{"formula": "HfZrO4", "sg": "Pc", "case": "Zr-site La neighboring Hf-site Ti, -1 charge state, polar o-phase, Hf and Zr ordered on alternate (001) planes", "xc": "DFT-r2SCAN", "remark": "such values missed their lab check", "initial-state O 1s binding-energy shift from the perfect crystal (one atom 4.2 Å from the defect's centre) [eV]": -0.32}
{"formula": "monoclinic HfO2", "sg": "P21/c", "case": "La on Hf's site next to interstitial H, charge 0", "xc": "DFT-r2SCAN", "remark": "such values missed their lab check", "initial-state O 1s binding-energy shift from the perfect crystal (one atom 1.3 Å from the defect's centre) [eV]": 1.30, "initial-state O 1s binding-energy shift from the perfect crystal (one atom 2.0 Å from the defect's centre) [eV]": -0.13, "initial-state O 1s binding-energy shift from the perfect crystal (one atom 2.2 Å from the defect's centre) [eV]": -0.23, "initial-state O 1s binding-energy shift from the perfect crystal (one atom 2.3 Å from the defect's centre) [eV]": -0.21, "initial-state O 1s binding-energy shift from the perfect crystal (one atom 2.6 Å from the defect's centre) [eV]": 0.13, "initial-state O 1s binding-energy shift from the perfect crystal (one atom 2.9 Å from the defect's centre) [eV]": -0.35}
{"formula": "baddeleyite (ZrO2)", "case": "Zr-site Ti neighboring Zr-site Y, in the q = -1 charge state", "xc": "DFT-r2SCAN", "remark": "such values missed their lab check", "initial-state O 1s binding-energy shift from the perfect crystal (one atom 4.2 Å from the defect's centre) [eV]": -0.39}
{"formula": "β-Ga2O3", "sg": "C2/m", "case": "Ga-site Be neighboring an O vacancy, defect charge +1, 3-fold O site (O–Ga 1.84–1.94 Å) and 4-fold Ga site (Ga–O 1.84–1.87 Å)", "xc": "DFT-r2SCAN", "remark": "such values missed their lab check", "initial-state O 1s binding-energy shift from the perfect crystal (mean over 2 atoms 4.0 Å from the defect's centre) [eV]": 0.22, "initial-state O 1s binding-energy shift from the perfect crystal (mean over 2 atoms 4.9 Å from the defect's centre) [eV]": 0.56}
{"formula": "argutite (GeO2)", "case": "Ge-site Ga neighboring H at an interstitial site, in the q = 0 charge state", "xc": "DFT-r2SCAN", "remark": "such values missed their lab check", "initial-state O 1s binding-energy shift from the perfect crystal (one atom 3.4 Å from the defect's centre) [eV]": 0.06, "initial-state Ge 2p binding-energy shift from the perfect crystal (one atom 3.7 Å from the defect's centre) [eV]": -0.23, "initial-state O 1s binding-energy shift from the perfect crystal (one atom 4.6 Å from the defect's centre) [eV]": 0.27}